Calculated properties

formula	space group	system	method	remark	result
cubic GaSb	-	W replacing Ga (WGa), q = +1, 2 unpaired spins, without phonon-carrier scattering	r2SCAN + T-matrix and Boltzmann transport	this method missed its lab check on dopants that give free carriers; the defect's scattering is probably a little low; leaves out scattering by the defect's spin or reorientation	threshold defect concentration (lowering the lattice thermal conductivity at 300 K by 10%) 8.1e+18 cm⁻³; threshold defect concentration (lowering the lattice thermal conductivity at 300 K by 50%) 1.2e+20 cm⁻³
alpha-Al2O3	#167	vanadium replacing Al, charge state 0, 2 unpaired spins, isotropic average	r2SCAN + T-matrix and Boltzmann transport	this method missed its lab check; leaves out scattering by the defect's spin or reorientation	threshold defect concentration (lowering the lattice thermal conductivity at 300 K by 10%) 1.2e+20 cm⁻³